Simulation summary

A Mn atom occupying a Si lattice site (MnSi) in FeSi2 (iron disilicide) [P4/mmm, tetragonal] (1 out of 16) was studied in AM05 (remark: doubtful: it includes the strain energy of another functional's geometry), where its energy of substitution equals 1.25 eV.